Computed values

gas-phase dissociation ZrCp2Cl2 → ZrCp2Cl + Cl
functional: r²SCAN-D4//ωB97X-D3(BJ)
remark: not checked against measurements
bond dissociation energy at 0 K: 4.37 eV

a free-standing (11-20) film of 5 cation layers cut from wurtzite (P63mc) GaN, bare
functional: r²SCAN+rVV10
remark: not checked against measurements
mean bond length in cation layer 1 (counted from the surface, mean of both faces): 1.869 Å
mean bond length in cation layer 2 (counted from the surface, mean of both faces): 1.945 Å
mean bond length in cation layer 3 (counted from the surface, mean of both faces): 1.961 Å

hydroxylated wurtzite ZnO(0001), with 5.6 bridging OH per nm², surface Zn atom (bonded to 4 O; 1.3 Å below the adsorbate-free surface's top heavy atom; one of 3 alike) beside the adsorbed product of the step OH* + EtSH → SEt* + H2O, coverage 0.92 per nm²
functional: r²SCAN ΔSCF on r²SCAN+rVV10 geometries
remark: its lab check passed, but had no case like this; the slab has an unscreened polarization field; the slab's own field lowers the top's lines by roughly 0.2 eV against the substrate's; its calibration, in a metal, may not carry over; the product may have lower forms
core-level Zn 2p3/2 binding energy (from the vacuum level of the adsorbate-free surface, calibrated to one measured line): 1024.66 eV

amorphous TiO2 surface bearing 4.1 OH groups per nm², reaction [C4H9S]* + Ru(tmm)(CO)3 → [C4H9S]Ru(tmm)(CO)2* + CO (Ru(tmm)(CO)3 = tricarbonyl(trimethylenemethane)ruthenium) at a full inhibitor layer of butanethiol (bound by BuSH + OH* → C4H9S* + H2O; 2.7 per nm²), less one molecule per cell,, lateral cell area 1.46 nm², under 10 Pa of gas
functional: transition-state theory on optB88-vdW//r²SCAN+rVV10
remark: not checked against measurements; from a constrained structure, not a true saddle; one patch of a glass that a learned potential made; with estimated vibrations
log10 of the net rate per site in s⁻¹, ignoring competing reactions (150 °C): -2.9
log10 of the net rate per site in s⁻¹, ignoring competing reactions (250 °C): -2.5
log10 of the net rate per site in s⁻¹, ignoring competing reactions (350 °C): -2.2

bare platinum (111) facet, etch step HF(g) → F (on 1 Pt) + H (on 1 Pt) (HF breaking its H-F bond), 1.07 nm² slab cell
functional: transition-state theory on rev-vdW-DF2//r²SCAN+rVV10
remark: not checked against measurements; its electronic state is in doubt
log10 of the rate of crossing the barrier in s⁻¹ (from the gas at 1 Torr, per free site, 25 °C): -6.1
log10 of the rate of crossing the barrier in s⁻¹ (from the gas at 1 Torr, per free site, 250 °C): -2.2
log10 of the rate of crossing the barrier in s⁻¹ (from the gas at 1 Torr, per free site, 600 °C): -0.1
log10 of the rate constant of crossing the barrier in s⁻¹ (from the adsorbed state, 25 °C): 0.0

SrNi2Ge2 [I4/mmm], r2SCAN structure
functional: LAK + Boltzmann transport with a constant relaxation time
remark: the same calculation in r2SCAN missed its lab check on Hall coefficients for a constant mean free path
ordinary weak-field Hall coefficient at 295 K (negative if electron-like) (field along a): 1.76 ×10⁻¹⁰ m³/C
ordinary weak-field Hall coefficient at 295 K (negative if electron-like) (field along c): 0.362 ×10⁻¹⁰ m³/C
ordinary weak-field Hall coefficient at 295 K (negative if electron-like) (averaged over directions): 1.30 ×10⁻¹⁰ m³/C

reaction ScCp2Cl* → ScCp2* + Cl* on Al/Sc-terminated Al3Sc(111)
functional: harmonic transition-state theory on RPBE//rev-vdW-DF2
log10 of the forward rate constant in s⁻¹ (200 °C): 7.5
log10 of the forward rate constant in s⁻¹ (300 °C): 8.3
log10 of the forward rate constant in s⁻¹ (400 °C): 8.9
log10 of the backward rate constant in s⁻¹ (300 °C, per site at unit coverages): 12.1
log10 of the reaction probability per collision from the gas (300 °C): -8.4

coincidence interface of tetragonal WSi2(110) with Si-terminated 3C-SiC(111), commensurate 4:9 interface supercell, rotated 0.2°, SiC strained -1.7%/-2.5%
functional: DFT (r2SCAN)
remark: an idealized interface
shortest Si-C distance across the interface: 3.12 Å
shortest Si-Si distance across the interface: 2.34 Å
shortest W-C distance across the interface: 3.35 Å
shortest W-Si distance across the interface: 2.52 Å

amorphous 1:3:6 indium-gallium-zinc oxide, Ga atom (bonded to 4 O; 3.58 Å from the defect) at an O vacancy holding two H (charge +2; as one H on metal and a hydroxyl; the missing O was bonded to 1 Ga and 3 Zn; nearest metals Ga at 1.8 Å, Zn at 2.1 Å, Zn at 2.3 Å, Zn at 2.8 Å and Zn at 3.3 Å)
functional: LAK on r²SCAN geometries
remark: such values missed their lab check; a learned potential made the glass; the structure isn't a minimum in HSE06
quadrupole coupling C_Q of ⁷¹Ga: -14.9 MHz

titanium disilicide [Cmcm], Si-site vacancy
functional: PBEsol + transition-state theory with r²SCAN vibrations
remark: the same calculation in r2SCAN missed its lab check on diffusion in compounds
log10 of the defect's own diffusion coefficient in cm²/s at 300 °C (along c): -5.4

lithium aluminide [Fd-3m], anti-site disordering, degree of long-range order η = 0.75, 1 for perfect order, 0 for a random alloy
functional: DFT-PBEsol
density of states at the Fermi level: 0.24 states/(eV atom)
energy above the perfect crystal: 0.046 eV/atom

fcc Ir Σ59(553)/[1-10] symmetric tilt boundary
functional: DFT-PBEsol
remark: not checked against measurements
work of separation: 4.32 J/m²

dissociation of Si(CH3)3(OC(CF3)(CHC(CF3)(O)))* into Si(CH3)2(OC(CF3)(CHC(CF3)(O)))* and CH3* on Ru(0001)
functional: optB88-vdW//rev-vdW-DF2
remark: not checked against measurements
reaction energy (each species adsorbed separately): -0.38 eV

[Zn(C3H4N2)(H2O)5]²⁺(aq), octahedral, singlet, ligand bound by 1 ring N, protonated at ring N; ligand, in any protonation state: pyrazole
functional: ωB97M-V/SMD//B3LYP-D4 with no outer waters
intrinsic atomic orbital charge on Zn: 1.56 e
intrinsic atomic orbital charge on the pyrazole ligand: 0.09 e
mean intrinsic atomic orbital charge per water ligand: 0.07 e
intrinsic atomic orbital charge on the most positive H: 0.435 e

bare TiN(100) surface, reaction Ru(tmm)(CO)3 → C7H5O3Ru* + H* (by C-H scission, with the H going to the surface's N; Ru(tmm)(CO)3 = tricarbonyl(trimethylenemethane)ruthenium), lateral cell area 1.16 nm², under 10 Pa of gas
functional: transition-state theory on r²SCAN+rVV10
remark: this method missed its lab check on sticking probabilities; with estimated vibrations
log10 of the prefactor of the reaction from the adsorbed state in s⁻¹ (250 °C): 12.7
log10 of the rate constant of the reaction from the adsorbed state in s⁻¹ (250 °C): -5.1

HfO2:Ca (Pca2₁, 3.12% cation-site substitution, 1.56% of O sites vacant for charge balance), ε = -1% (biaxial), (001) film, Hf31CaO63 SQS supercell, uniform P reversal along the tetragonal-mediated path
functional: DFT (r2SCAN)
remark: not checked against measurements
energy of the reversed state relative to the start, with the dopants left in place: 18.6 meV per formula unit
spontaneous polarization (half the charge switched along c): 50.9 μC/cm²

silica [P3_121], trigonal α-quartz lattice, 1D strain along the (10-10) plane normal, transverse lattice vectors frozen
functional: DFT (r2SCAN)
remark: on a k-mesh that may miss the band edges; past the peak, where the crystal may have given way
computed band gap (at 37.5% tensile strain): 2.24 eV

H_i defect in amorphous In-Ga-Zn oxide, cation ratio In:Ga:Zn = 4:2:3, 168-atom supercell, sample 2, EF at the CBM, referenced to ½H2
functional: DD-PBE0
remark: a learned potential made the glass; not checked against measurements
formation energy at the most stable site (charge +1): -1.05 eV
formation energy at the most stable site (charge -1, counting only the hydride at -1): 0.11 eV
formation energy at the most stable site (charge -1, as a hydroxyl beside two trapped electrons): -0.04 eV

Y5Si3C [P6_3/mcm], structure optimized with r2SCAN
functional: DFT (r2SCAN)
ballistic conductance per area (across the (0001) plane): 0.385 ×10¹⁵ S/m²
ballistic conductance per area (across the (10-10) plane): 0.148 ×10¹⁵ S/m²
ballistic conductance per area (across the (11-20) plane): 0.147 ×10¹⁵ S/m²
ballistic conductance per area (across the (10-11) plane): 0.310 ×10¹⁵ S/m²

dissociation of the gas-phase dimer (NbF5)2 into two NbF5 monomers
functional: ωB97M-V//ωB97X-D3(BJ)
remark: not checked against measurements
bond dissociation energy at 0 K: 1.01 eV

bilayer of a-La2O3 on top of a-HfO2, Hf atom (bonded to 6 O at 2.02 to 2.35 Å; 5.0 Å into the amorphous HfO2 from the interface) in a stack
functional: PBEsol ΔSCF on HSE06 geometries
remark: atoms' shifts narrowly missed their lab check; one small model of the interface; the frozen core made Hf's shifts 21% too large in test molecules
core-level Hf 4f binding-energy shift (relative to the mean line inside the amorphous HfO2): -0.25 eV
initial-state part of the Hf 4f shift (relative to the mean line inside the amorphous HfO2): -0.30 eV
final-state (screening) part of the Hf 4f shift (relative to the mean line inside the amorphous HfO2): 0.05 eV

gas-phase reaction SBr2 → SBr + Br
functional: a collision-limit estimate on CCSD(T)//PBE0-D3(BJ)
remark: not checked against measurements
log10 of an upper bound on the high-pressure rate constant in s⁻¹ (200 °C): -5.9
log10 of an upper bound on the high-pressure rate constant in s⁻¹ (300 °C): -2.1
log10 of an upper bound on the high-pressure rate constant in s⁻¹ (400 °C): 0.6

bare NiSi(010), in the setting Pnma, whose b is the shortest axis, Cl atom (bonded to W, and to Ni of the surface) of intact adsorbed WOCl4, coverage 0.89 per nm²
functional: r²SCAN+rVV10
remark: the thin slab distorts; the surface is metastable, as it has a lower form; at best metastable, as a reacted form is lower
bond length Cl-W: 2.39 Å
bond length Cl-Ni (to the surface): 2.25 Å
height above the adsorbate-free surface's top heavy atom: 2.5 Å

gaseous YEtCl2, name: dichloro(ethyl)yttrium
functional: ωB97M-V//ωB97X-D3(BJ)
remark: not checked against measurements
vertical ionization energy: 9.02 eV
adiabatic ionization energy: 8.08 eV
vertical electron affinity: 0.60 eV
adiabatic electron affinity (the anion is rearranged): 0.94 eV
anion vertical detachment energy (the anion is rearranged): 1.27 eV

OH/H-terminated Si(100)-(2×1) (one of each per dimer, all OH on the same side of the dimer row), band of the Hf-O stretch of O bonded to Hf and Si (mixed with the motion of the slab's own bonds; one mode per cell) at the reacting site after the step O-H* + Hf(NEtMe)4 → O-Hf(NEtMe)3* + HNEtMe, 1.2 nm² per periodic cell
functional: DFT-PBEsol
remark: the product may have lower forms
mean length of the stretching bonds: 1.959 Å

β-gallium oxide [C2/m], Co-for-Ga substitution, charge +1, spin 1/2, on the Ga site with 6 O at a mean 2.00 Å, about Cs symmetry, nucleus: Co with 6 O at 1.84 to 1.95 Å, part of the defect and with the most spin
functional: DD-PBE0 on HSE06 geometries
remark: transition-metal guests' couplings missed their lab check; the orbital term is left out, and may be large
isotropic ⁵⁹Co hyperfine coupling a: -106 MHz
axial ⁵⁹Co hyperfine coupling b (A∥ = a + 2b): -137 MHz

gas-phase dissociative ionization e⁻ + Rh(acac)3 → Rh(acac)2 + acac⁺ (rearranged) + 2 e⁻, acac: acetylacetonato
functional: r²SCAN-D4//ωB97X-D3(BJ)
remark: not checked against measurements
thermochemical threshold energy at 0 K: 11.65 eV

antipolar orthorhombic Pbca Hf0.5Zr0.5O2 with a gallium cation fraction of 6.25% and a compensating oxygen-vacancy concentration of 1.56% of O sites, epitaxially strained to the (111) plane of the polar phase at -1% biaxial strain, in its own lowest-energy orientation, single Hf15Zr15Ga2O63 SQS
functional: DFT-PBEsol
remark: not checked against measurements
energy relative to the polar Pca21 film: -4.6 meV per formula unit

Si0.5Ge0.5(100)-(2×1), with one F on each dimer atom, etch step F2(g) → F (on a further Si) + F (on its neighbour Ge and a further Si), with the surface's Ge-Si parted (the first reaction of F2 near the Ge-Ge back bond of (*Ge)2GeF2; once the site has reacted with 1 F2), 1.22 nm² cell
functional: transition-state theory on r²SCAN+rVV10
remark: this method missed its lab check on barriers; another bond may react more easily; one random arrangement of the alloy; the saddle may be that of another motion
log10 of the rate of crossing the barrier in s⁻¹ (from the gas at 1 Torr, per free site, 250 °C): 4.8
log10 of the rate of crossing the barrier in s⁻¹ (from the gas at 1 Torr, per free site, 600 °C): 4.4

an adlayer of atomic P on Mo(110), 1.12 nm² cell
functional: r²SCAN+rVV10//rev-vdW-DF2
mean formation energy per adsorbate (0.9 per nm², against PH3(g) and H2(g)): -2.59 eV
mean formation energy per adsorbate (2.7 per nm², against PH3(g) and H2(g)): -2.67 eV
mean formation energy per adsorbate (5.3 per nm², against PH3(g) and H2(g)): -2.33 eV
mean formation energy per adsorbate (8.0 per nm², against PH3(g) and H2(g)): -2.05 eV
mean formation energy per adsorbate (10.7 per nm², against PH3(g) and H2(g)): -1.75 eV
mean formation energy per adsorbate (12.5 per nm², against PH3(g) and H2(g)): -1.56 eV

amorphous HfO2 surface bearing 6.7 OH groups per nm², reaction O-[C4H12NSi]* + Hf(OtBu)4 → O-Hf(OtBu)3* + [C4H12NSi]OtBu (Hf(OtBu)4 = tetrakis(tert-butoxo)hafnium) at a full inhibitor layer of bis(dimethylamino)dimethylsilane (bound by SiMe2(NMe2)2 + H* → SiC4H12N* + C2H7N; 1.7 per nm²), less one molecule per cell,, in-plane cell area 1.19 nm²
functional: r²SCAN+rVV10
remark: not checked against measurements; one patch of a glass that a learned potential made
reaction energy (from the separated reactants to the adsorbed products): -0.67 eV
reaction energy (from the separated reactants to the separated products): -0.01 eV

gaseous Co(SiH3)(CO)2
functional: PW6B95-D3(BJ)//ωB97X-D3(BJ)
remark: a ground state's spin is unsure
energy of the singlet relative to the triplet: 24.6 kJ/mol